Formula, Symmetry, Case, Method, Remark, Result
zinc-blende InP, F-43m, "Be on In's site next to N on P's site, in its lowest form at each charge", r2SCAN, the pair may not be bound; one charge would lose its carrier to a band, "transition level ε(2+/−) measured from the VBM -0.17 eV; linear pressure coefficient of ε(+2/-1) − E_VBM -137 meV/GPa; shift per unit pressure of the (+2/-1) trap depth measured from the conduction band edge, E_C − E_T 223 meV/GPa"
alpha-Al2O3, R-3c, "point defect Re_Al, in its lowest form at each charge", r2SCAN, not checked against measurements, "transition level ε(+/0) measured from the VBM 4.06 eV; linear pressure coefficient of ε(+1/0) − E_VBM 3 meV/GPa; shift per unit pressure of the (+1/0) trap depth measured from the conduction band edge, E_C − E_T 47 meV/GPa"